First-principles data

We ran transition-state theory on PBEsol on one Au adatom at the triangular-microfaceted B step of the Rh(111) surface (remark: the same calculation in r2SCAN+rVV10 missed its lab check on barriers) and found that its edge-diffusion jump rate per path along the base of the step at 25 °C is 170 s⁻¹, its edge-diffusion jump rate per path along the base of the step at 100 °C is 17000 s⁻¹, its edge-diffusion jump rate per path along the base of the step at 250 °C is 3.3e+06 s⁻¹ and its edge-diffusion jump rate per path along the base of the step at 400 °C is 6.1e+07 s⁻¹.